Formula	Case	Functional	Remark	Density of atomic contacts across the interface between film-side O and electrode-side Si [per nm²]	Shortest O(film)–Si(electrode) distance [Å]	Average length of interfacial contacts between O atoms of the film and Si atoms of the electrode [Å]	Density of atomic contacts across the interface between film-side F and electrode-side Si [per nm²]	Shortest F(film)–Si(electrode) distance [Å]	Average length of interfacial contacts between F atoms of the film and Si atoms of the electrode [Å]
short-circuited CoSi₂(001)/Hf₀.₅Zr₀.₅O₂(001)/CoSi₂(001) capacitor with a ferroelectric Pca2_1 film and Si-terminated electrodes	8 cation planes thick, ordered alloy, fluorite-type CoSi2 strained to fit the film, abrupt single-domain model, polarization counted from cubic fluorite, with 1/2 F added for each outermost cation at its top interface, polarized away from the top interface, at the interface that the polarization points away from	r²SCAN+rVV10	not checked against measurements; the electrode is strained by up to 5.1%; an electrode reconstructed	7.6	1.68	1.69	3.8	1.74	1.74